VAgCs2Te4 (Fddd), (001) surface plane by r2SCAN+rVV10 => ionization potential 4.25 eV
Nb3NiF18 (R32) by r2SCAN+rVV10 (remark: the magnetic order is undecided) => largest atomic moment 2.19 μB, magnetisation 0.12 T, lead of parallel spins over the best other order -1 meV per magnetic atom
CaSi4O9 (P21/c) by r2SCAN => energy of formation -3.05 eV per atom
SrSmMnO4 (I4mm) by r2SCAN+U (remark: 4f moments left out; the magnetic order is undecided) => largest atomic moment 3.34 μB, magnetisation 0.51 T, size of the spin polarisation at Fermi level 100 %, lead of parallel spins over the best other order 1 meV per magnetic atom